Calculated properties

transition-state theory with Eckart tunneling on r²SCAN-D4//ωB97X-D3(BJ) run on homogeneous gas reaction in which WF6 and AlH3 swap ligands to yield WHF5 and AlH2F (remark: not checked against measurements; overstated, as the saddle lies below the reactants; the pair may be trapped as a complex) finished: common logarithm of the high-pressure limiting rate coefficient in cm³ molecule⁻¹ s⁻¹ at 100 °C = -12.1, common logarithm of the high-pressure limiting rate coefficient in cm³ molecule⁻¹ s⁻¹ at 200 °C = -12.1, common logarithm of the high-pressure limiting rate coefficient in cm³ molecule⁻¹ s⁻¹ at 300 °C = -12.1, common logarithm of the high-pressure limiting rate coefficient in cm³ molecule⁻¹ s⁻¹ at 400 °C = -12.1
ωB97X-D3(BJ) run on the transition state of the gas-phase ligand exchange TaF5 + SiH(CH3)3 → TaHF4 + SiF(CH3)3, singlet path finished: magnitude of the imaginary vibrational frequency = 193 cm^-1, length of the additional Ta-Si bond between the two reactants = 3.10 Å, Mayer bond order of the additional Ta–Si bond between the two reactants = 0.15, sum of Hirshfeld charges on the atoms of the first reactant = -0.12 e
transition-state theory on optB88-vdW//r²SCAN+rVV10 run on clean (110) surface of molybdenum, Mo(CO)6 adsorbed on a full inhibitor layer of 1-hexyne (bound by BuCCH → C6H9* + ½ H2; 5.9 per nm²), 1.54 nm² cell, gas at 10 Pa (remark: not checked against measurements; with estimated vibrations) finished: log10 θeq of the intact molecule at 250 °C, neglecting reactions = -9.0
LAK ΔSCF on r²SCAN geometries run on a-In-Zn-O (cation ratio In:Zn = 1:1), O atom (neighbours Zn at 1.93 Å (which has 4 O), Zn at 1.97 Å (3 O), In at 2.18 Å (5 O), In at 2.34 Å (5 O); 2.77 Å from the defect) at an O vacancy (charge 0; the missing O was bonded to 2 In and 1 Zn; nearest metals Zn at 1.7 Å, In at 1.7 Å, In at 2.1 Å, In at 3.2 Å and In at 3.4 Å) (remark: not checked against measurements; a learned potential made the glass) finished: ΔBE(O 1s) relative to the O mean in the defect-free film = 0.19 eV
ωB97M-V//r²SCAN+rVV10 run on a-Si2N2O with NH2, OH and NH surface densities of 1.7, 3.4 and 3.4 nm⁻², reaction N-H* + PCl3 → N-PCl2* + HCl, 1.18 nm² cell (remark: not checked against measurements; its edge-sharing tetrahedra may be unusually reactive; one patch of a glass that a learned potential made; the slab has a lower form) finished: reaction energy between isolated reactants and isolated products = -0.30 eV
RPBE on r²SCAN+rVV10 geometries run on single Y atom on unsupported single-vacancy (SV) graphene, one C removed and the 3 vacancy-edge atoms exchanged for N (remark: not checked against measurements; the highest hop lies on one face, not in the crossing; leaving the opening costs more) finished: Eb for penetration through the sheet, from the landing site = 3.02 eV
RPBE on r²SCAN+rVV10 geometries run on short-circuited RuO2(100)/Hf0.5Zr0.5O2(001)/RuO2(100) capacitor with a polar Pca2_1 film and O-terminated electrodes, 8 cation planes thick, ordered alloy, rutile RuO2 strained to fit the film, abrupt single-domain model, polarization counted from cubic fluorite (remark: the same calculation in HSE06 missed its lab check; sensitive to spin; the film became distorted at an interface) finished: EC − EF at the interface that the polarisation points away from = 3.34 eV, conduction-band offset from the electrode Fermi level (P toward the interface) = 1.88 eV, hole injection barrier at the electrode from which the polarization points away = 0.79 eV, Schottky barrier for holes ΦBp (P toward the contact) = 2.25 eV
PBE0-D3(BJ) on r²SCAN+rVV10 geometries run on hydrogenated amorphous silicon carbide (SiC:H) with 42% H (modelled as Si40C44H60), reaction Si-H + HF → Si-F + H2 of one molecule with one Si-H bond, at one 1.48 Å bond picked as typical, with the attacked Si bonded to 1 H and 3 C, and the leaving H to 1 Si (remark: the same calculation in r2SCAN+rVV10 missed its lab check on reaction energies; the glass is a bond-switching model) finished: overall reaction energy from the separated molecule and glass to the reacted glass and gaseous by-product (negative if exothermic) = -1.06 eV
DFT-PBEsol run on Ta solute at the (10-11)[1-210] symmetrical tilt grain boundary in hcp Ru, one solute atom per 0.66 nm² (remark: only its sign in r2SCAN was checked against measurements) finished: solute-induced change in the work of separation per solute atom in the Rice-Wang model, solute staying where cleavage leaves it (negative = embrittling) = 0.28 eV
DFT (r2SCAN) run on MnP-type NiSi(100), Si termination, smooth bare surface, cut with its top layer 0.73 Å above the next (Si) layer, primitive surface cell finished: top-layer relaxation (negative inward) = -45.5 %
DFT (r2SCAN) run on amorphous mixed oxide of indium, gallium and zinc in the atomic proportions 10:1:1, In atom (bonded to 5 O and 1 H; to 5 O without the defect; 2.12 Å from the defect) at interstitial H (charge -1; as H on metal; nearest metals In at 1.8 Å, In at 2.1 Å, In at 2.8 Å, In at 2.8 Å and In at 2.8 Å) (remark: such values missed their lab check, which had only other elements; a learned potential made the glass; usually not the lowest form at this charge; the sign means little, as η is near 1) finished: quadrupole coupling constant C_Q of ¹¹⁵In = -176 MHz, electric field gradient asymmetry parameter = 0.99
optB88-vdW//rev-vdW-DF2 run on the reaction TiCl3* → TiCl2* + Cl* on Al-terminated γ-TiAl(110) (remark: this method puts whole depositions too far uphill) finished: reaction energy at infinite separation of the adsorbed species = 0.33 eV
r²SCAN+rVV10 run on amorphous Al2O3 with 7.2 F per nm², surface Al atom (bonded to F and 4 O, and to N of the adsorbate; 1.6 Å below the adsorbate-free surface's top heavy atom) beside intact adsorbed trisilylamine, coverage 0.90 per nm² (remark: one small patch, and a learned potential made the glass; the surface is metastable, as it has a lower form) finished: r(Al-F) = 1.82 Å, distance from Al to its nearest bonded O neighbour = 1.84 Å, longest Al-O bond distance = 2.22 Å, Al(surface)-N(adsorbate) bond distance = 2.05 Å
rev-vdW-DF2 run on Si(100)-(2×1), with one NH2 and one H on each dimer, and every NH2 on the same side of the row, band of the antisymmetric N-H stretch of NH2 bonded to Si (4 modes per cell) at the reacting site before the step N-H* + MoO2Cl2 → N-MoO2Cl* + HCl, 1.2 nm² cell (remark: not checked against measurements) finished: IR intensity per cell with the field normal to the surface = 3.0 km/mol
harmonic transition-state theory on optB88-vdW//rev-vdW-DF2 run on reaction RhO(MeCp)* → Rh(MeCp)* + O* on Rh(211) (remark: the same calculation in rev-vdW-DF2 missed its lab check on barriers) finished: 200 °C forward rate constant, log10(k/s⁻¹) = 11.6, 300 °C forward rate constant, log10(k/s⁻¹) = 11.7, 400 °C forward rate constant, log10(k/s⁻¹) = 11.9, log10 of the site-normalized backward rate constant in s⁻¹ at unit coverages, 300 °C = 7.9
hybrid DFT (HSE06) run on HfZrO4 [P-1], Si on Zr's site, an ordered alloy, with the pure elements as reservoirs (remark: a hybrid suits this metal reservoir poorly; not checked against measurements) finished: defect formation energy at the valence band maximum (q = -2) = 14.32 eV
DFT (r2SCAN) run on interstitial H in amorphous In-Ga oxide (In:Ga = 3:1), charge +1, as a hydroxyl whose O is bonded to In at 2.23 Å, In at 2.25 Å, In at 2.36 Å, with the next O 1.84 Å from H (remark: a learned potential made the glass; this method's wavenumbers just missed their lab check) finished: O-H stretching mode frequency (harmonic) = 3244 cm^-1, d_O-H = 0.989 Å, Bader charge on H = 0.60 e
HSE06 ΔSCF on r²SCAN+rVV10 geometries run on fluorinated m-HfO2(001) with 7.6 bridging F/nm², C atom (in C3H9Si; bonded to 3 H and Si; C-Si 1.86 Å; one of 2 alike) of reacted SiMe3Cl (split into C3H9Si (on O) and Cl (on Hf)), coverage 0.95 per nm² (remark: not checked against measurements; one of several forms of this termination; the surface is metastable, as it has a lower form; other products may be lower) finished: C 1s binding energy shift relative to C bonded to 3 H and one Si in gas-phase SiMe3Cl = -0.81 eV
rev-vdW-DF2//r²SCAN+rVV10 run on OH-covered a-SiO2 with 4.1 OH nm⁻², reaction O-H* + O-Ru(C5H5)* → (O)2Ru* + CpH (later ligand exchange; following O-H* + RuCp2 → O-Ru(C5H5)* + CpH; the grafted Ru is bonded to one O and one OH of the surface), 1.45 nm² cell (remark: r2SCAN+rVV10 missed its lab check on barriers; a spin crossing wasn't calculated; may be largely strain; one patch of a glass that a learned potential made) finished: reaction barrier = 0.96 eV, reverse barrier from the adsorbed products = 0.25 eV, effective energy barrier including the desorption step (largest climb from any state to any later state) = 4.05 eV
LAK on r²SCAN geometries run on amorphous form of In2O3, In atom (bonded to 5 O; 3.35 Å from the defect) at interstitial H (charge +1; as a hydroxyl; nearest metals In at 2.5 Å, In at 2.6 Å, In at 2.7 Å, In at 2.8 Å and In at 3.0 Å) (remark: such values missed their lab check, which had only other elements; a learned potential made the glass) finished: quadrupole coupling constant C_Q of ¹¹⁵In = 299 MHz
hybrid DFT (HSE06) run on substitutional defect Si_W in an unsupported 2H-WSe2 sheet one monolayer thick (remark: the spin is unsure; such sites, shapes and spins missed their lab check) finished: total spin magnetisation (q = 0) = 2 Bohr magnetons
HSE06 on r²SCAN+rVV10 geometries run on rocksalt-structured GaN with 4.17% of its cation sites taken by Ca and 4.17% by Zr, stress-free, one quasi-random Ga44Ca2Zr2N48 cell (remark: this method missed its lab check) finished: calculated band gap (counting any defect levels) = 1.92 eV
r²SCAN+SOC run on Ba [Cmcm], r2SCAN structure, axes a < c < b (remark: the structure isn't fully relaxed; the lattice has imaginary phonons at 295 K in one or more functionals) finished: ⟨vF⟩ = 2.91 ×10⁵ m/s
HSE06 on r²SCAN geometries run on amorphous mixed oxide of indium, gallium and zinc in the atomic proportions 1:1:2, In atom (bonded to 5 O; 3.79 Å from the defect) at an O vacancy holding one H (charge +1; as H on metal; the missing O was bonded to 1 Ga and 2 Zn; nearest metals Zn at 1.7 Å, Zn at 1.8 Å, Ga at 2.6 Å, Zn at 3.1 Å and Ga at 3.2 Å) (remark: such values missed their lab check, which had only other elements; a learned potential made the glass) finished: quadrupole coupling constant C_Q of ¹¹⁵In = -318 MHz
DFT (r2SCAN) run on an extra Mg atom in amorphous sp²-bonded BN, Fermi level at mid-gap (remark: not checked against measurements; the glass is a bond-switching model; no lower charge was tried) finished: preferred charge state = 0.00 e
DD-PBE0 run on substitutional fluorine impurity (F_O) in amorphous In-Ga-Zn-O of composition In:Ga:Zn = 2:1:2, at an O site originally bonded to Zn at 1.98 Å, In at 2.08 Å, In at 2.09 Å (remark: a learned potential made the glass; not checked against measurements; one site in one model) finished: incorporation energy of ½F2 into the O vacancy (initial charge 0, final charge +1, Fermi energy at the CBM, negative if exothermic) = -4.20 eV, incorporation energy of ½F2 into the O vacancy (initial charge +2, final charge +1, Fermi energy at the CBM, negative if exothermic) = -4.73 eV
r²SCAN+rVV10 run on (010) surface of fluorinated β-Ga2O3, 11.6 F atoms/nm², reaction Ga* + F* + CH3SH(g) → Ga(SCH3)* + HF(g) at a top Ga atom (originally bonded to 3 F and 2 O), 1.37 nm² cell (remark: not checked against measurements; the surface is metastable, as it has a lower form) finished: ligand-uptake reaction energy = -0.89 eV
CCSD(T)//ωB97X-D3(BJ) run on gaseous SiH2I2, name: diiodosilane finished: ionization energy without geometry relaxation = 9.57 eV
LDA on r²SCAN+rVV10 geometries run on a shorted capacitor of tetragonal (P4mm) PbTiO3 (001) between TiN(001) electrodes, 16 cation planes thick, ending in TiO2 below and PbO above, rock-salt TiN strained to fit the film, abrupt single-domain model, at the bottom electrode (remark: the same calculation in r2SCAN+rVV10 missed its lab check; the electrode is strained by up to 8.1%; sensitive to the k-mesh; carriers spilled into the film in r2SCAN+rVV10, so barriers and fields reflect a pinned band edge, not the interface; includes any change in the interface's bonding) finished: electron barrier change ΔΦn upon polarization switching (away from the electrode minus toward it) = 0.30 eV
r²SCAN+rVV10 run on a 3-atom W cluster on bare β-Mo2N(001), lowest form found, unreacted with the surface (remark: this method missed its lab check; rests on an intact structure that is metastable against reacting with the surface; the slab's magnetism may be an artefact) finished: Eb = [n E_adatom/slab − E_cluster/slab − (n − 1) E_slab]/n = 0.69 eV, detachment energy of one atom to an isolated adatom = 1.39 eV, E_f/atom, referenced to the bulk metal = 2.34 eV, Eb = (E_slab + n E_atom − E_cluster/slab)/n = 6.01 eV
r²SCAN+rVV10 run on rock salt AlN with Mg on 4.17% of the cation sites and Hf on 4.17% of the cation sites, stress-free, one quasi-random Al44Mg2Hf2N48 cell finished: cell volume normalized per cation site = 16.94 Å3
r²SCAN+rVV10 run on H-terminated Si0.5Ge0.5(100)-(2×1) surface with one H per dimer atom, etch step (*Ge)2(*SiH)GeH + I(g) → (*Ge)2(*SiH)Ge• + HI(g) (I• taking H), 1.22 nm² cell (remark: not checked against measurements; one random arrangement of the alloy; without the halogen atom's spin-orbit coupling) finished: E_ads before reaction (negative = bound) = -0.64 eV, ΔE (separated reactants → separated products) = -0.23 eV